IrO3(ads) → IrO2(ads) + O(ads) on the Ir(100) surface / harmonic transition-state theory on r2SCAN+rVV10//rev-vdW-DF2 (remark: the same calculation in rev-vdW-DF2 missed its lab check on barriers; no saddle, as the path falls straight to the products) / log10 of the forward rate constant in s⁻¹ (200 °C) 12.3 / log10 of the forward rate constant in s⁻¹ (300 °C) 12.4 / log10 of the forward rate constant in s⁻¹ (400 °C) 12.4 / log10 of the backward rate constant in s⁻¹ (300 °C, per site at unit coverages) 2.4
reaction Rh(EtCp)(CO)2* + O* → Rh(CO)2* + cyclo[C(CH2CH3)(O)CHCHCHCH]* on Rh(111) precovered with 7.6 O per nm², 1.57 nm² cell / harmonic transition-state theory on r2SCAN+rVV10//rev-vdW-DF2 (remark: the same calculation in rev-vdW-DF2 missed its lab check on clean surfaces' barriers; the layer rearranges into a higher form than its reference, and a lower one may exist; the layer has a lower arrangement that the search missed; the barrier may be too high, as the path starts above the reactants' lowest state; the search may have missed a lower arrangement of the layer; the path may rise further; the barrier may be too low, as DFT didn't follow the whole path; a lower path may have been missed; only an estimate, as no saddle converged; the slab's lower magnetic state isn't used; may be too fast, as any rise to the separated fragments isn't counted) / log10 of the forward rate constant in s⁻¹ (200 °C, per site at unit coverages) -20.4 / log10 of the forward rate constant in s⁻¹ (300 °C, per site at unit coverages) -14.8 / log10 of the forward rate constant in s⁻¹ (400 °C, per site at unit coverages) -10.8
dissociation of adsorbed CH3CH(CH3)OH into adsorbed CH3C(CH3)OH and H on Mo(110) with 2.3 preadsorbed Cp ligands per nm², 1.75 nm² cell / harmonic transition-state theory on RPBE//rev-vdW-DF2 (remark: may be too fast, as any rise to the separated fragments isn't counted; the reactant is unbound in this method, so this means little) / log10 of the forward rate constant in s⁻¹ (200 °C) 1.9 / log10 of the forward rate constant in s⁻¹ (300 °C) 3.7 / log10 of the forward rate constant in s⁻¹ (400 °C) 5.1
reaction Ru(EtCp)2* → Ru(cyclo[C(CH2CH3)CCHCHCH])(EtCp)* + H* on Ru(10-15) precovered with 5.9 NH per nm², 1.69 nm² cell / harmonic transition-state theory on r2SCAN+rVV10//rev-vdW-DF2 (remark: the same calculation in rev-vdW-DF2 missed its lab check on clean surfaces' barriers; the layer rearranges into a higher form than its reference, and a lower one may exist; an adsorbate's ring lies on the surface, and has nearly left its metal; an adsorbed state may be short-lived; the search may have missed a lower arrangement of the layer; the barrier may be too low, as DFT didn't follow the whole path; may be too fast, as any rise to the separated fragments isn't counted) / log10 of the forward rate constant in s⁻¹ (200 °C) 10.7 / log10 of the forward rate constant in s⁻¹ (300 °C) 11.1 / log10 of the forward rate constant in s⁻¹ (400 °C) 11.4
reaction Al(CH3)2Cl* → Al(CH3)Cl* + CH3* on Al-terminated RuAl(100) whose surface already holds 11.2 CO per nm², 1.07 nm² cell / harmonic transition-state theory on rev-vdW-DF2 (remark: this method missed its lab check on clean surfaces' barriers; the layer rearranges into a higher form than its reference, and a lower one may exist; the barrier may be far too high, as the top wasn't joined to the reactant; no saddle, as the path falls straight to the products; may be too fast, as any rise to the separated fragments isn't counted) / log10 of the forward rate constant in s⁻¹ (200 °C) -25.9 / log10 of the forward rate constant in s⁻¹ (300 °C) -19.8 / log10 of the forward rate constant in s⁻¹ (400 °C) -15.5 / log10 of the reaction probability per collision from the gas (300 °C, if the layer doesn't block it) -34.3